Relaxed structures from a DFT study of these cases:
- a C dangling bond (backed by three Si) with added OH near the interface of Al2O3 on 4H-SiC(0001)
- a C dangling bond (backed by three Si) near the interface of Al2O3 on 4H-SiC(0001)

They can include metastable forms and reference structures, such as a clean host or a free molecule. Learned potentials proposed many of the starting structures, and made any amorphous part.

A periodic cell (Al50C75H4O82Si75, charge -1, net moment 1 μB), relaxed in r2SCAN:
286
Lattice="11.0974 0 0 -0.4268 11.0892 0 0.2194 0.2714 24.2736" pbc="T T T"
C 8.146 0.748 0.122
C 4.204 4.387 0.081
C 10.305 3.065 0.205
C 7.273 3.687 0.193
C 6.467 6.625 0.169
C 0.439 8.17 0.163
C 5.573 9.576 0.238
C 2.609 10.309 0.248
C 0.01 0.026 0.281
C 5.106 1.431 0.265
C 3.457 7.49 0.279
C 8.681 8.884 0.264
C 2.17 2.247 0.362
C 1.29 5.197 0.402
C 9.438 5.946 0.423
Si 4.714 6.136 0.721
Si 6.457 0.211 0.806
Si 8.575 2.488 0.779
Si 5.539 3.216 0.768
Si 1.72 6.98 0.844
Si 6.854 8.366 0.815
Si 3.416 0.913 0.912
Si 0.408 1.836 0.903
Si 7.7 5.405 0.868
Si 0.922 9.853 0.853
Si 8.932 10.676 0.929
Si 2.616 3.986 0.999
Si 9.919 7.663 0.976
Si 3.894 9.171 0.969
Si 10.688 4.712 1.052
C 6.431 0.266 2.733
C 8.572 2.486 2.723
C 5.56 3.218 2.708
C 4.715 6.175 2.689
C 6.886 8.39 2.734
C 3.433 1.001 2.798
C 0.452 1.761 2.787
C 2.594 3.975 2.846
C 7.703 5.431 2.771
C 1.739 6.939 2.766
C 9.867 7.67 2.837
C 3.884 9.153 2.837
C 0.871 9.885 2.77
C 8.978 10.631 2.795
C 10.696 4.709 2.885
Si 1.73 0.512 3.415
Si 9.831 1.275 3.415
Si 6.857 1.996 3.354
Si 3.881 2.727 3.415
Si 8.969 4.203 3.427
Si 5.987 4.946 3.368
Si 3.03 5.717 3.406
Si 8.142 7.16 3.408
Si 5.163 7.895 3.378
Si 2.165 8.661 3.421
Si 10.275 9.402 3.426
Si 7.269 10.123 3.4
Si 4.306 10.874 3.424
Si 0.887 3.477 3.464
Si 0.049 6.448 3.459
C 1.734 0.525 5.311
C 9.842 1.275 5.312
C 6.857 2.004 5.276
C 3.88 2.742 5.312
C 0.89 3.48 5.34
C 8.985 4.218 5.321
C 5.998 4.961 5.282
C 3.026 5.712 5.309
C 0.042 6.446 5.34
C 8.14 7.177 5.308
C 5.161 7.907 5.293
C 2.164 8.659 5.319
C 10.273 9.409 5.317
C 7.28 10.131 5.3
C 4.303 10.881 5.316
Si 6.434 0.281 5.93
Si 3.446 1.02 5.937
Si 0.459 1.754 5.947
Si 8.552 2.499 5.939
Si 5.587 3.241 5.926
Si 2.604 3.982 5.942
Si 7.705 5.455 5.934
Si 4.733 6.194 5.939
Si 9.847 7.681 5.942
Si 6.858 8.408 5.94
Si 3.881 9.149 5.934
Si 0.886 9.89 5.944
Si 8.988 10.636 5.935
Si 10.7 4.717 5.951
Si 1.749 6.937 5.956
C 6.432 0.284 7.82
C 3.447 1.028 7.822
C 0.464 1.76 7.829
C 8.552 2.506 7.832
C 5.592 3.254 7.819
C 2.603 3.987 7.833
C 10.703 4.723 7.834
C 7.716 5.469 7.824
C 4.734 6.203 7.836
C 1.749 6.934 7.843
C 9.85 7.69 7.821
C 6.858 8.421 7.834
C 3.879 9.158 7.833
C 0.892 9.888 7.828
C 8.992 10.644 7.821
Si 5.16 1.529 8.446
Si 10.268 2.99 8.446
Si 8.128 0.776 8.463
Si 2.175 2.263 8.461
Si 7.287 3.762 8.485
Si 4.313 4.477 8.471
Si 1.317 5.21 8.477
Si 9.423 5.971 8.464
Si 6.444 6.694 8.483
Si 3.456 7.437 8.479
Si 0.462 8.161 8.468
Si 8.566 8.92 8.466
Si 5.583 9.653 8.488
Si 2.597 10.394 8.465
Si 10.709 11.118 8.454
C 5.158 1.545 10.315
C 10.261 2.985 10.322
C 9.442 5.994 10.337
C 8.568 8.938 10.347
C 10.719 11.111 10.339
C 8.115 0.778 10.361
C 2.181 2.275 10.37
C 7.294 3.788 10.41
C 4.312 4.478 10.374
C 1.317 5.201 10.383
C 6.454 6.7 10.374
C 3.45 7.443 10.38
C 0.474 8.155 10.361
C 5.577 9.66 10.405
C 2.596 10.409 10.364
Si 0.459 1.761 10.917
Si 8.551 2.506 10.913
Si 6.397 0.309 11.007
Si 3.468 1.05 10.961
Si 5.589 3.249 11.005
Si 2.607 3.996 10.986
Si 10.678 4.722 10.963
Si 4.749 6.212 10.979
Si 1.745 6.916 10.993
Si 9.853 7.717 10.989
Si 6.869 8.424 11.029
Si 3.867 9.171 11.006
Si 0.899 9.873 10.971
Si 8.996 10.656 10.957
Si 7.773 5.537 11.069
H 0.465 1.737 12.395
O 10.563 4.649 12.546
H 4.717 6.187 12.472
O 6.202 0.436 12.644
O 3.575 1.12 12.622
O 8.467 2.461 12.572
O 9.77 7.9 12.64
O 6.93 8.306 12.626
O 0.892 9.675 12.617
O 9.115 10.76 12.59
O 5.558 3.137 12.671
O 2.722 4.014 12.662
O 8.006 5.71 12.699
O 1.844 6.882 12.654
O 3.741 9.289 12.656
Al 8.14 7.479 13.602
Al 4.28 10.941 13.587
Al 6.916 2.329 13.695
Al 3.74 2.759 13.725
Al 9.311 4.155 13.685
Al 2.084 8.536 13.691
Al 10.261 9.445 13.744
Al 9.615 1.072 13.809
Al 2.576 5.468 13.943
O 10.305 2.679 14.239
O 10.598 11.175 14.427
O 7.98 1.042 14.6
O 7.696 3.772 14.577
O 2.767 10.263 14.629
O 4.912 1.749 14.703
O 2.119 1.909 14.712
O 2.953 7.137 14.717
O 8.778 8.92 14.652
O 3.837 4.33 14.807
O 0.543 8.734 14.821
O 1.21 4.703 14.925
Al 1.219 11.232 14.877
O 9.674 5.341 15.048
Al 0.727 2.958 15.064
O 5.281 10.352 15.087
O 7.554 6.902 15.259
Al 7.771 5.19 15.687
Al 6.695 11.211 15.792
Al 0.076 5.67 15.897
Al 3.956 9.651 16.077
Al 8.166 8.422 16.265
Al 4.716 1.505 16.451
Al 4.381 4.433 16.489
Al 2.989 7.243 16.48
O 6.175 4.423 16.621
O 0.848 10.882 16.625
O 0.118 2.521 16.703
O 1.109 6.908 16.693
Al 0.52 8.666 16.654
O 6.42 1.457 16.838
O 4.646 8.061 16.787
O 2.418 8.946 16.856
O 7.45 10.063 16.896
O 9.8 8.488 17.128
O 3.653 11.11 17.084
O 8.603 4.997 17.305
O 3.266 5.628 17.255
O 4.1 2.879 17.403
Al 7.015 3.042 17.474
O 0.075 4.928 17.534
Al 0.541 1.093 17.62
Al 9.956 3.626 17.64
O 8.635 2.446 17.727
O 7.277 7.557 17.822
Al 2.127 10.575 17.916
Al 1.673 5.44 18.216
Al 8.549 6.431 18.38
Al 5.455 7.803 18.37
O 2.108 1.226 18.531
O 10.429 0.284 18.569
O 0.694 9.069 18.581
Al 7.239 10.211 18.67
Al 10.048 8.917 18.943
Al 3.338 2.482 19.038
O 2.07 3.825 18.97
O 5.657 9.55 19.039
O 6.417 3.363 19.212
Al 9.333 1.441 19.319
O 10.35 2.961 19.288
O 7.628 0.758 19.396
O 5.537 6.207 19.441
O 9.823 7.165 19.384
O 3.796 7.866 19.513
O 2.739 10.064 19.462
O 1.571 6.581 19.59
O 8.447 9.402 19.627
O 4.883 1.145 19.7
Al 2.049 8.386 19.679
O 8.239 5.408 19.796
Al 4.354 10.448 19.882
Al 0.775 3.252 20.025
Al 6.604 4.951 19.956
Al 6.443 1.846 20.124
Al 4.439 6.844 20.742
Al 9.418 6.239 20.927
O 0.975 1.845 21.023
O 3.51 2.92 20.964
O 9.621 0.885 21.132
O 10.455 9.562 21.127
O 0.618 4.531 21.15
Al 1.457 6.16 21.364
Al 8.574 9.202 21.43
Al 0.231 0.248 21.48
O 3.318 5.71 21.527
O 1.771 8.375 21.537
O 7.365 2.269 21.653
O 8.253 7.402 21.667
O 5.657 7.741 21.71
O 4.332 10.222 21.66
Al 2.553 1.64 21.795
O 6.508 5.033 21.765
O 10.88 6.817 21.832
O 1.726 11.03 21.894
O 7.155 10.231 21.964
O 9.244 4.668 22.072
Al 8.308 0.799 22.348
Al 0.086 8.461 22.434
Al 7.69 3.864 22.502
Al 3.532 4.177 22.459
Al 6.848 6.711 22.477
Al 5.587 9.361 22.572
Al 2.767 9.713 22.555
Al 10.885 4.298 22.717
H 5.066 0.722 22.791
O 5.117 1.656 23.063
O 11.04 0.388 23.227
O 2.51 2.75 23.183
O 1.351 5.244 23.226
O 3.742 8.268 23.183
O 9.309 9.138 23.175
H 9.71 6.282 23.611

A periodic cell (Al50C75H4O82Si75, charge -1, net moment 1 μB), relaxed in r2SCAN:
286
Lattice="11.0974 0 0 -0.4268 11.0892 0 0.2194 0.2714 24.2736" pbc="T T T"
C 8.13 0.768 0.135
C 4.204 4.422 0.094
C 10.302 3.094 0.227
C 7.268 3.706 0.205
C 6.449 6.636 0.171
C 0.421 8.202 0.165
C 5.566 9.592 0.228
C 11.068 0.111 0.304
C 5.096 1.488 0.294
C 3.424 7.527 0.305
C 8.639 8.89 0.281
C 2.166 2.313 0.377
C 1.271 5.244 0.409
C 9.426 5.966 0.428
C 2.587 10.386 0.503
Si 4.702 6.164 0.722
Si 6.444 0.233 0.799
Si 8.577 2.5 0.788
Si 5.538 3.265 0.804
Si 6.861 8.372 0.806
Si 0.83 9.904 0.84
Si 0.413 1.843 0.901
Si 7.691 5.427 0.874
Si 1.69 7.019 0.865
Si 8.949 10.663 0.901
Si 3.42 1.029 0.989
Si 2.604 4.038 0.998
Si 9.886 7.687 0.978
Si 3.919 9.183 0.988
Si 10.676 4.736 1.064
C 6.42 0.295 2.732
C 8.566 2.511 2.731
C 5.557 3.259 2.733
C 4.704 6.209 2.695
C 6.873 8.414 2.735
C 3.431 1.055 2.849
C 0.45 1.799 2.799
C 7.696 5.458 2.777
C 1.726 6.974 2.779
C 9.857 7.696 2.842
C 0.856 9.923 2.774
C 8.966 10.651 2.793
C 2.587 4.016 2.852
C 10.688 4.74 2.897
C 3.878 9.189 2.852
Si 1.713 0.551 3.427
Si 9.829 1.293 3.409
Si 6.853 2.024 3.361
Si 3.876 2.783 3.442
Si 8.963 4.227 3.433
Si 5.982 4.984 3.38
Si 3.019 5.753 3.414
Si 8.133 7.188 3.411
Si 5.161 7.923 3.387
Si 2.151 8.697 3.423
Si 10.256 9.431 3.43
Si 7.265 10.148 3.395
Si 4.306 10.909 3.439
Si 0.879 3.506 3.471
Si 0.036 6.476 3.467
C 1.728 0.551 5.321
C 9.837 1.299 5.312
C 6.851 2.029 5.283
C 3.874 2.777 5.331
C 0.886 3.509 5.349
C 8.978 4.243 5.327
C 5.992 4.991 5.292
C 3.019 5.742 5.317
C 0.035 6.472 5.347
C 8.134 7.203 5.313
C 5.154 7.934 5.3
C 2.157 8.689 5.322
C 10.267 9.433 5.321
C 7.272 10.156 5.301
C 4.298 10.909 5.326
Si 6.43 0.306 5.935
Si 3.44 1.048 5.944
Si 0.451 1.781 5.949
Si 8.548 2.522 5.941
Si 5.585 3.269 5.935
Si 7.7 5.481 5.939
Si 4.726 6.221 5.946
Si 9.841 7.706 5.945
Si 6.853 8.434 5.942
Si 3.875 9.175 5.938
Si 0.879 9.916 5.947
Si 8.98 10.661 5.934
Si 2.596 4.013 5.953
Si 10.694 4.743 5.955
Si 1.741 6.965 5.959
C 6.428 0.305 7.824
C 3.444 1.05 7.827
C 0.46 1.782 7.832
C 8.548 2.527 7.835
C 5.589 3.275 7.827
C 2.599 4.01 7.842
C 10.699 4.744 7.838
C 7.712 5.49 7.829
C 4.73 6.224 7.842
C 1.745 6.956 7.846
C 9.845 7.711 7.824
C 6.854 8.442 7.837
C 3.875 9.179 7.837
C 0.888 9.91 7.83
C 8.987 10.665 7.822
Si 5.158 1.549 8.45
Si 10.265 3.011 8.446
Si 8.125 0.795 8.463
Si 2.171 2.284 8.464
Si 7.284 3.783 8.489
Si 4.31 4.498 8.478
Si 1.313 5.231 8.48
Si 9.419 5.991 8.465
Si 6.44 6.715 8.486
Si 3.451 7.457 8.482
Si 0.458 8.183 8.468
Si 8.562 8.94 8.466
Si 5.579 9.674 8.491
Si 2.593 10.414 8.466
Si 10.705 11.139 8.453
C 5.157 1.56 10.319
C 10.261 3.001 10.321
C 9.439 6.009 10.338
C 8.566 8.952 10.346
C 10.717 11.128 10.338
C 8.114 0.793 10.362
C 2.179 2.288 10.371
C 7.292 3.803 10.415
C 4.311 4.493 10.381
C 1.314 5.216 10.386
C 6.45 6.716 10.376
C 3.448 7.459 10.382
C 0.472 8.172 10.36
C 5.575 9.677 10.41
C 2.595 10.423 10.363
Si 0.457 1.776 10.915
Si 8.553 2.52 10.907
Si 6.397 0.326 11.009
Si 3.466 1.061 10.958
Si 5.586 3.262 11.014
Si 2.605 4.008 10.986
Si 10.676 4.736 10.963
Si 4.746 6.228 10.982
Si 1.742 6.932 10.99
Si 9.852 7.731 10.982
Si 6.868 8.439 11.03
Si 3.865 9.186 11.006
Si 0.899 9.89 10.968
Si 8.996 10.669 10.951
Si 7.77 5.551 11.068
H 0.462 1.748 12.394
O 10.561 4.653 12.546
H 4.711 6.203 12.476
O 3.574 1.117 12.618
O 8.477 2.468 12.567
O 1.838 6.893 12.649
O 9.774 7.904 12.633
O 6.931 8.318 12.627
O 0.899 9.696 12.615
O 9.118 10.76 12.585
O 6.213 0.46 12.65
O 5.559 3.132 12.68
O 2.722 4.01 12.663
O 7.997 5.722 12.698
O 3.742 9.296 12.656
Al 8.14 7.473 13.589
Al 4.287 10.957 13.603
Al 6.932 2.308 13.67
Al 3.731 2.731 13.728
Al 9.32 4.133 13.681
Al 2.099 8.528 13.677
Al 10.26 9.441 13.731
Al 9.624 1.059 13.806
Al 2.583 5.443 13.94
O 10.31 2.665 14.233
O 10.59 11.162 14.433
O 7.992 1.03 14.594
O 7.702 3.752 14.572
O 8.779 8.91 14.64
O 2.786 10.242 14.641
O 4.883 1.69 14.705
O 2.116 1.871 14.701
O 2.964 7.109 14.704
O 3.841 4.293 14.809
O 0.559 8.749 14.801
O 1.218 4.669 14.916
Al 1.217 11.186 14.861
O 9.68 5.321 15.042
Al 0.736 2.925 15.054
O 5.301 10.326 15.086
O 7.564 6.886 15.249
Al 7.788 5.173 15.672
Al 6.714 11.187 15.781
Al 0.087 5.639 15.886
Al 3.976 9.604 16.067
Al 8.173 8.397 16.246
Al 4.731 1.456 16.457
Al 4.389 4.39 16.487
Al 2.977 7.2 16.467
O 6.184 4.408 16.621
O 1.097 6.898 16.642
Al 0.518 8.648 16.627
O 0.851 10.827 16.613
O 0.125 2.476 16.687
O 6.443 1.443 16.823
O 4.653 8.002 16.757
O 2.434 8.908 16.865
O 7.466 10.036 16.884
O 9.798 8.463 17.104
O 3.695 11.048 17.111
O 3.257 5.58 17.246
O 8.621 4.951 17.29
O 4.117 2.836 17.401
Al 7.04 3.031 17.459
O 0.111 4.884 17.52
Al 0.549 1.048 17.607
Al 9.996 3.584 17.641
O 8.654 2.425 17.755
O 7.288 7.518 17.804
Al 2.134 10.532 17.902
Al 1.704 5.339 18.231
Al 5.473 7.75 18.331
Al 8.553 6.386 18.363
O 10.42 0.229 18.533
O 2.133 1.176 18.482
O 0.684 9.011 18.555
Al 7.258 10.168 18.656
Al 10.038 8.888 18.907
Al 3.371 2.406 19.043
O 2.11 3.753 19.003
O 5.669 9.496 18.985
O 6.432 3.327 19.206
Al 9.345 1.409 19.285
O 10.427 2.891 19.269
O 7.634 0.714 19.381
O 5.555 6.179 19.433
O 9.813 7.136 19.365
O 3.788 7.811 19.464
O 2.705 10.015 19.48
O 4.88 1.098 19.645
O 1.565 6.494 19.573
Al 2.029 8.292 19.596
O 8.458 9.372 19.633
O 8.248 5.353 19.775
Al 4.358 10.393 19.79
Al 6.61 4.915 19.954
Al 6.442 1.794 20.079
Al 0.827 3.166 20.067
Al 4.439 6.809 20.715
Al 9.395 6.213 20.912
O 1.127 1.703 20.97
O 3.595 2.865 20.99
O 9.613 0.951 21.099
O 10.477 9.586 21.145
O 0.637 4.453 21.185
Al 1.444 6.123 21.374
Al 8.579 9.158 21.44
Al 11.282 0.269 21.532
O 3.326 5.677 21.527
O 1.756 8.273 21.45
O 4.356 10.111 21.54
O 8.2 7.361 21.619
O 7.248 2.209 21.71
O 5.599 7.722 21.746
O 6.495 5.005 21.76
O 10.851 6.801 21.805
Al 2.662 1.583 21.878
O 7.191 10.229 21.964
O 9.234 4.637 22.061
Al 2.794 9.527 22.247
O 1.841 10.985 22.159
Al 8.375 0.779 22.384
Al 7.685 3.862 22.522
Al 3.604 4.143 22.46
Al 6.814 6.699 22.484
Al 0.001 8.446 22.476
H 5.825 1.85 22.617
Al 5.615 9.406 22.554
Al 10.875 4.298 22.745
O 4.993 1.734 23.111
O 10.95 0.52 23.201
O 2.496 2.79 23.181
O 1.298 5.309 23.237
O 3.679 8.345 23.228
O 9.311 9.054 23.152
H 9.699 6.29 23.614

A periodic cell (Al50C75H4O82Si75, charge -2), relaxed in r2SCAN:
286
Lattice="11.0974 0 0 -0.4268 11.0892 0 0.2194 0.2714 24.2736" pbc="T T T"
C 8.142 0.75 0.134
C 4.216 4.401 0.102
C 10.307 3.074 0.219
C 7.273 3.686 0.208
C 6.455 6.617 0.175
C 0.427 8.182 0.175
C 5.568 9.57 0.237
C 11.083 0.081 0.297
C 5.103 1.476 0.281
C 3.443 7.492 0.296
C 8.647 8.874 0.278
C 2.598 10.318 0.254
C 2.179 2.276 0.357
C 1.279 5.216 0.409
C 9.432 5.947 0.43
Si 4.708 6.145 0.729
Si 6.448 0.213 0.781
Si 8.584 2.48 0.782
Si 5.542 3.24 0.812
Si 6.865 8.358 0.802
Si 0.887 9.887 0.828
Si 3.413 0.923 0.899
Si 0.422 1.816 0.881
Si 7.697 5.408 0.872
Si 1.704 6.997 0.855
Si 8.965 10.643 0.895
Si 2.613 4.002 0.987
Si 9.897 7.671 0.971
Si 3.886 9.181 0.964
Si 10.683 4.715 1.059
C 6.424 0.277 2.723
C 8.573 2.492 2.729
C 5.564 3.238 2.737
C 4.713 6.186 2.701
C 6.878 8.395 2.734
C 3.433 1.016 2.793
C 0.457 1.778 2.788
C 2.591 3.989 2.844
C 7.701 5.438 2.778
C 1.733 6.95 2.777
C 9.862 7.676 2.841
C 3.879 9.164 2.838
C 0.862 9.901 2.765
C 8.973 10.632 2.79
C 10.693 4.718 2.894
Si 1.725 0.526 3.405
Si 9.837 1.273 3.399
Si 6.858 2.002 3.353
Si 3.876 2.741 3.412
Si 8.968 4.208 3.428
Si 5.987 4.963 3.38
Si 3.025 5.729 3.406
Si 8.138 7.171 3.406
Si 5.16 7.908 3.375
Si 2.157 8.677 3.412
Si 10.268 9.414 3.419
Si 7.27 10.13 3.384
Si 4.304 10.885 3.415
Si 0.884 3.482 3.459
Si 0.042 6.457 3.459
C 1.734 0.534 5.31
C 9.842 1.281 5.308
C 6.856 2.011 5.279
C 3.877 2.752 5.314
C 0.89 3.49 5.343
C 8.982 4.226 5.325
C 5.997 4.972 5.294
C 3.024 5.721 5.314
C 0.038 6.455 5.344
C 8.138 7.186 5.312
C 5.157 7.917 5.296
C 2.161 8.67 5.318
C 10.271 9.416 5.318
C 7.276 10.14 5.296
C 4.301 10.891 5.314
Si 6.432 0.288 5.925
Si 3.444 1.028 5.932
Si 0.457 1.762 5.939
Si 8.553 2.504 5.934
Si 5.586 3.249 5.923
Si 2.602 3.992 5.941
Si 10.699 4.726 5.948
Si 7.705 5.464 5.935
Si 4.73 6.205 5.939
Si 9.845 7.69 5.938
Si 6.856 8.418 5.935
Si 3.878 9.159 5.928
Si 0.883 9.9 5.938
Si 8.985 10.643 5.926
Si 1.746 6.947 5.952
C 6.43 0.29 7.819
C 3.446 1.036 7.822
C 0.463 1.767 7.827
C 8.552 2.512 7.832
C 5.591 3.26 7.821
C 2.603 3.994 7.835
C 10.703 4.73 7.836
C 7.716 5.476 7.827
C 4.733 6.21 7.84
C 1.748 6.942 7.843
C 9.848 7.697 7.822
C 6.857 8.428 7.834
C 3.878 9.166 7.833
C 0.891 9.896 7.827
C 8.99 10.651 7.819
Si 5.16 1.535 8.444
Si 10.269 2.997 8.442
Si 10.708 11.125 8.448
Si 8.127 0.781 8.458
Si 2.174 2.27 8.457
Si 7.287 3.769 8.483
Si 4.313 4.484 8.471
Si 1.317 5.217 8.474
Si 9.423 5.979 8.462
Si 6.444 6.702 8.482
Si 3.454 7.445 8.477
Si 0.461 8.169 8.465
Si 8.565 8.927 8.463
Si 5.582 9.66 8.485
Si 2.595 10.401 8.461
C 5.158 1.55 10.315
C 10.262 2.991 10.319
C 9.443 6 10.337
C 8.568 8.943 10.345
C 10.719 11.117 10.336
C 8.115 0.783 10.359
C 2.181 2.28 10.368
C 7.295 3.793 10.41
C 4.314 4.482 10.377
C 1.318 5.207 10.384
C 6.454 6.706 10.375
C 3.45 7.449 10.38
C 0.474 8.161 10.36
C 5.577 9.665 10.406
C 2.596 10.414 10.362
Si 0.459 1.766 10.912
Si 8.553 2.51 10.906
Si 6.397 0.315 11.006
Si 3.467 1.054 10.956
Si 5.59 3.253 11.008
Si 2.608 4 10.985
Si 10.68 4.727 10.96
Si 4.749 6.218 10.978
Si 1.746 6.923 10.992
Si 9.853 7.723 10.986
Si 6.87 8.429 11.028
Si 3.867 9.177 11.005
Si 0.899 9.879 10.968
Si 8.996 10.661 10.952
Si 7.774 5.541 11.067
H 0.463 1.741 12.391
O 10.567 4.652 12.543
H 4.715 6.193 12.472
O 6.205 0.445 12.644
O 3.572 1.122 12.616
O 8.473 2.461 12.566
O 9.771 7.903 12.638
O 6.933 8.31 12.625
O 0.893 9.683 12.615
O 9.114 10.761 12.586
O 5.567 3.135 12.674
O 2.722 4.014 12.663
O 8.008 5.714 12.698
O 1.843 6.888 12.653
O 3.742 9.292 12.654
Al 8.142 7.481 13.6
Al 4.282 10.957 13.598
Al 6.932 2.328 13.68
Al 3.721 2.743 13.733
Al 9.319 4.158 13.684
Al 2.091 8.539 13.69
Al 10.262 9.444 13.742
Al 9.618 1.071 13.804
Al 2.58 5.462 13.945
O 10.306 2.679 14.233
O 10.595 11.174 14.424
O 7.983 1.039 14.595
O 7.703 3.772 14.572
O 2.772 10.259 14.624
O 4.883 1.715 14.703
O 2.113 1.9 14.698
O 2.959 7.128 14.715
O 8.781 8.917 14.652
O 3.837 4.315 14.812
O 0.548 8.743 14.816
O 1.213 4.696 14.92
Al 1.217 11.215 14.871
O 9.684 5.341 15.043
Al 0.728 2.952 15.059
O 5.291 10.337 15.081
O 7.558 6.898 15.253
Al 7.778 5.189 15.686
Al 6.7 11.203 15.788
Al 0.085 5.664 15.9
Al 3.967 9.632 16.074
Al 8.172 8.415 16.269
Al 4.717 1.492 16.457
Al 4.382 4.423 16.496
Al 2.98 7.233 16.482
O 6.18 4.42 16.62
O 0.849 10.864 16.615
O 0.128 2.512 16.692
O 1.104 6.912 16.676
Al 0.515 8.665 16.656
O 6.426 1.458 16.822
O 4.645 8.04 16.788
O 2.422 8.939 16.843
O 7.45 10.052 16.891
O 9.798 8.485 17.13
O 3.666 11.089 17.079
O 8.618 4.995 17.294
O 3.26 5.616 17.255
O 4.109 2.869 17.407
Al 7.024 3.038 17.467
O 0.097 4.917 17.533
Al 0.552 1.083 17.613
Al 9.971 3.621 17.636
O 8.645 2.447 17.71
O 7.272 7.541 17.817
Al 2.134 10.557 17.906
Al 1.688 5.416 18.247
Al 8.545 6.421 18.382
Al 5.447 7.783 18.381
O 10.428 0.267 18.534
O 2.128 1.209 18.496
O 0.698 9.044 18.574
Al 7.245 10.185 18.669
O 2.085 3.805 18.987
Al 10.056 8.91 18.967
O 5.658 9.53 19.029
Al 3.348 2.453 19.05
O 6.433 3.344 19.211
Al 9.351 1.427 19.3
O 10.371 2.948 19.269
O 7.644 0.743 19.364
O 9.821 7.147 19.377
O 5.535 6.194 19.455
O 3.791 7.847 19.516
O 2.73 10.046 19.454
O 1.576 6.555 19.612
O 8.443 9.378 19.631
O 4.896 1.108 19.66
Al 2.039 8.369 19.7
O 8.24 5.376 19.783
Al 4.347 10.413 19.881
Al 0.781 3.246 20.041
Al 6.602 4.936 19.963
Al 6.45 1.805 20.086
Al 4.428 6.837 20.767
Al 9.413 6.217 20.924
O 1.035 1.818 20.975
O 3.571 2.877 20.954
O 9.627 0.932 21.091
O 10.453 9.567 21.104
O 0.604 4.52 21.165
Al 1.452 6.153 21.413
Al 8.578 9.158 21.445
Al 0.239 0.262 21.511
O 3.336 5.666 21.549
O 1.758 8.352 21.545
O 8.216 7.358 21.629
O 4.319 10.168 21.63
O 7.282 2.212 21.701
O 5.644 7.743 21.727
Al 2.585 1.618 21.813
O 6.494 5.005 21.769
O 10.855 6.821 21.821
O 1.719 11.014 21.92
O 7.187 10.23 21.967
O 9.233 4.638 22.065
Al 8.404 0.764 22.383
Al 7.688 3.859 22.524
Al 3.644 4.121 22.464
Al 6.828 6.703 22.488
Al 0.041 8.465 22.459
H 5.891 1.862 22.62
Al 5.594 9.397 22.568
Al 2.776 9.71 22.568
Al 10.876 4.291 22.737
O 5.039 1.834 23.092
O 9.323 9.061 23.149
O 10.952 0.485 23.19
O 2.507 2.78 23.161
O 1.29 5.296 23.238
O 3.713 8.248 23.194
H 9.709 6.28 23.617
